[r2SCAN+rVV10] In3UPu2Te6 in C2/m: ⟨V_Bader⟩(In) = 30.1 Å³, ⟨V_Bader⟩(U) = 24.4 Å³, ⟨V_Bader⟩(Pu) = 23.7 Å³, ⟨V_Bader⟩(Te) = 42.4 Å³
[r2SCAN] Ba2Ag3ZnSn4 in P-4m2: barium 5d density of states at the Fermi energy per eV per barium atom = 0.42, silver 4d density of states at the Fermi energy per eV per silver atom = 0.083, zinc 3d density of states at the Fermi energy per eV per zinc atom = 0.011, tin 5s density of states at the Fermi energy per eV per tin atom = 0.049, tin 5p density of states at the Fermi energy per eV per tin atom = 0.59
[r2SCAN] Zn2(BO3)Br in R-3c: EFG tensor eigenvalue V_zz for Zn = 4.11 ×10²¹ V/m², electric field gradient asymmetry η at the zinc nucleus = 0.00, Zn NQCC (absolute value) = 12.1 MHz, highest Zn NQR frequency = 3.64 MHz, EFG tensor eigenvalue V_zz for B = 2.54 ×10²¹ V/m², electric field gradient asymmetry η at the boron nucleus = 0.00
[r2SCAN+rVV10] Hg2SiF6 in P-1: EFG tensor eigenvalue V_zz for Si = 2.15 ×10²¹ V/m², electric field gradient asymmetry η at the silicon nucleus = 0.50
[r2SCAN+rVV10] Fr2CuBrCl3 in I4mm: Fermi-level DOS including spin-orbit effects = 0.12 per eV per atom
[r2SCAN+rVV10 shifted to the HSE06 gap] C14H15Cl2HgN3 in P-1: refractive index n at 38° from [100] (λ = 589 nm) = 1.65, 589 nm refractive index along an indicatrix axis inclined at 39° to b = 1.94, index of refraction at 589 nm for light polarized 36° from the c-axis = 3.23
[r2SCAN+U] RbMnW2O8 in C2/m: effective mass of holes in the a direction = 3.2 m0, b-axis hole mass m_h,b = 9.4 m0
[r2SCAN+rVV10] ordered In0.5Al0.5S in C2/m: stiffness coefficient c46 = -0.9 GPa
[r2SCAN] ScPdZn11 in C2/m: volume = 15 Å³ per atom
[r2SCAN] SrY2PtO5 in P4/mbm: volume = 14 Å³ per atom
[r2SCAN+rVV10] La6P5 in C2/m (remark: metallic, and in good metals electrons carry most of the heat): B/G = 1.64, v_l = 4.73 km/s, transverse elastic wave velocity v_t = 2.74 km/s, Debye velocity = 3.04 km/s, Debye temperature (Θ_D) = 293 K, minimum lattice thermal conductivity = 0.59 W/(m K)
[r2SCAN] monazite-type yttrium orthophosphate: VB1–VB2 splitting = 0.00 eV
[r2SCAN+U] MgAm6WO12 in R-3: magnitude of the Am spin magnetic moment with spin-orbit coupling = 5.27 Bohr magnetons, magnitude of the W spin magnetic moment with spin-orbit coupling = 0.48 Bohr magnetons
[r2SCAN] La4Mg3Al in R-3m: heat of formation = -0.2 eV atom⁻¹
[r2SCAN] Sc3IrZn in Cmcm (remark: metallic, and in good metals electrons carry most of the heat): B/G = 1.95, v_l = 4.82 km/s, transverse elastic wave velocity v_t = 2.66 km/s, Debye velocity = 2.96 km/s, Debye temperature (Θ_D) = 329 K, minimum lattice thermal conductivity = 0.79 W/(m K)
[r2SCAN+rVV10] TlCuSe in P4/nmm: EFG tensor eigenvalue V_zz for Se = -0.032 ×10²¹ V/m², electric field gradient asymmetry η at the selenium nucleus = 0.00